Calculated properties

Task: estimate the r²SCAN molecular dynamics result for one impact of a neutral 50 eV Ar atom on Si(100)-(2×1):Cl with one Cl per dimer Si atom (incident at 30° from the normal, on a line that passes 1.19 Å from Cl 1.9 Å above the top and 1.03 Å from Si 1.2 Å below the top, slab at 0 K, depths below the host's highest atom, negative above it) (remark: one trajectory, not a mean).
Answer: projectile depth at 23.1 fs -2.84 Å, projectile depth at 28.3 fs -2.50 Å, projectile depth at 60.5 fs -1.10 Å, projectile depth at 132.5 fs -1.48 Å, projectile depth at 211.2 fs -2.78 Å and projectile depth at 298 fs -4.86 Å

Q: What does r²SCAN molecular dynamics give for one impact of a neutral 25 eV Ar atom on uncovered (-111) face of ZrO2 in the monoclinic phase (incidence ⊥ surface, O 0.79 Å off the incident axis at depth 1.2 Å, Zr 1.61 Å off it at depth 1.2 Å, slab T = 0 K, depth from the top host atom (+ below, − above)) (remark: one trajectory, not a mean)?
A: The projectile depth at 34.8 fs is 0.32 Å, the projectile depth at 51.6 fs is 0.70 Å, the projectile depth at 115.3 fs is 0.03 Å, the projectile depth at 152.6 fs is -1.12 Å, the projectile depth at 188.5 fs is -2.29 Å and the projectile depth at 225.1 fs is -3.47 Å.

Task: estimate the r²SCAN molecular dynamics result for one impact of a neutral 50 eV Ar atom on W(110) without adsorbates (30° off-normal incidence, trajectory 0.55 Å from an outermost W and 0.63 Å from W 2.1 Å beneath the top, 0 K substrate, depths referenced to the uppermost host atom, positive downward, negative above it) (remark: one trajectory, not a mean).
Answer: projectile depth at 0.8 fs -4.16 Å, projectile depth at 5 fs -3.59 Å, projectile depth at 9.2 fs -3.03 Å, projectile depth at 13.4 fs -2.47 Å, projectile depth at 17.6 fs -1.91 Å and projectile depth at 22.2 fs -1.37 Å

Task: estimate the r²SCAN molecular dynamics result for one impact of a neutral 5 eV Cl atom on substrate-free single-layer h-BN (normal incidence, aim point 0.1 Å from the highest-lying B, line–atom distances 0.10 Å (B, at top) and 1.38 Å (N, at top), 0 K, depth = distance below the highest host atom, negative when above) (remark: one trajectory, not a mean).
Answer: projectile depth at 118.5 fs -2.42 Å

Q: What does r²SCAN molecular dynamics give for one impact of a neutral 25 eV Ne atom on Mo(110) without adsorbates (normal incidence, impact parameters 0.87 Å to top-layer Mo and 0.84 Å to Mo at depth 2.1 Å, slab at 0 K, depth measured from the topmost host atom, positive inward) (remark: one trajectory, not a mean)?
A: The projectile depth at 0.8 fs is -3.62 Å, the projectile depth at 5 fs is -2.97 Å, the projectile depth at 9.3 fs is -2.32 Å, the projectile depth at 13.5 fs is -1.67 Å, the projectile depth at 19.6 fs is -0.97 Å and the projectile depth at 27 fs is -0.84 Å.

Task: estimate the r²SCAN molecular dynamics result for one impact of a neutral 50 eV Ar atom on reconstructed bare β-Si3N4(0001) (at 30° polar incidence onto a 0 K slab, trajectory passing 0.99 Å from N 1.7 Å below the top and 1.98 Å from Si 1.9 Å below the top, depths measured from the host's highest atom, positive downward, negative above) (remark: one trajectory, not a mean).
Answer: projectile depth at 0.8 fs -2.12 Å, projectile depth at 5 fs -1.56 Å, projectile depth at 9.2 fs -1.00 Å, projectile depth at 13.4 fs -0.44 Å, projectile depth at 17.6 fs 0.10 Å and projectile depth at 23.1 fs 0.67 Å

Q: What does r²SCAN molecular dynamics give for one impact of a neutral 5 eV H atom on pristine (100) facet of TiN (normal incidence, aimed 0.1 Å from the highest Ti atom, along a line passing 0.10 Å from Ti 0.2 Å below the top and 0.10 Å from N 2.2 Å below the top, slab at 0 K, depths measured down from the host's highest atom, negative above it) (remark: one trajectory, not a mean; leaves out the loss to the electrons, which may be larger)?
A: The projectile depth at 11 fs is -2.22 Å.

Task: estimate the r²SCAN molecular dynamics result for one impact of a neutral 25 eV Ne atom on fluorinated monoclinic HfO2(-111) with 18.3 × 10¹⁴ F atoms/cm² (normally incident, aimed 1.14 Å from F at height 1.0 Å and 1.30 Å from Hf at depth 0.5 Å, substrate temperature 0 K, depths relative to the highest substrate atom, negative above it) (remark: one trajectory, not a mean).
Answer: projectile depth at 31.8 fs 0.12 Å, projectile depth at 65.4 fs 1.11 Å, projectile depth at 107.3 fs 2.19 Å, projectile depth at 149 fs 2.33 Å and projectile depth at 223.6 fs 1.81 Å

Q: What does r²SCAN molecular dynamics give for one impact of a neutral 25 eV Ne atom on Cu(111) without adsorbates (incidence ⊥ surface, two top-layer Cu atoms 0.71 and 1.90 Å off the incident axis, slab T = 0 K, depth from the top host atom (+ below, − above)) (remark: the pseudopotentials make the closest collision's repulsion too low; one trajectory, not a mean)?
A: The projectile depth at 0.8 fs is -3.42 Å, the projectile depth at 5 fs is -2.77 Å, the projectile depth at 9.3 fs is -2.12 Å, the projectile depth at 13.6 fs is -1.47 Å, the projectile depth at 18.7 fs is -0.86 Å and the projectile depth at 19.9 fs is -0.79 Å.

Task: estimate the r²SCAN molecular dynamics result for one impact of a neutral 50 eV Kr atom on Si0.5Ge0.5(100)-(2×1), with one Cl on each dimer atom (incident along the normal, on a line that passes 0.53 Å from Cl 2.0 Å above the top and 1.22 Å from Ge at the top, slab at 0 K, depths below the host's highest atom, negative above it) (remark: the slab is thin for this impact; one trajectory, not a mean).
Answer: projectile depth at 35.6 fs -2.68 Å, projectile depth at 48.1 fs -2.24 Å, projectile depth at 110 fs -0.47 Å, projectile depth at 201.1 fs -0.52 Å, projectile depth at 297.1 fs -2.14 Å and projectile depth at 417.1 fs -4.49 Å

Task: estimate the r²SCAN molecular dynamics result for one impact of a neutral 5 eV H atom on rearranged form of amorphous Al2O3 with F (incident along the normal, aimed at a point 0.1 Å from the highest Al atom, on a line that passes 0.84 Å from F 1.3 Å above the top and 0.10 Å from Al at the top, slab at 0 K, depths below the host's highest atom, negative above it) (remark: one trajectory, not a mean; a learned potential made the glass).
Answer: projectile depth at 12.2 fs -1.15 Å, projectile depth at 14.7 fs -1.25 Å, projectile depth at 19.2 fs -1.62 Å, projectile depth at 23.8 fs -2.16 Å, projectile depth at 26.1 fs -2.51 Å and projectile depth at 30.5 fs -3.23 Å